{"compound": "platinum nickel germanide PtNi3Ge4", "space_group": "Pmc21", "method": "DFT-LDA", "E_f [eV per atom]": -0.42}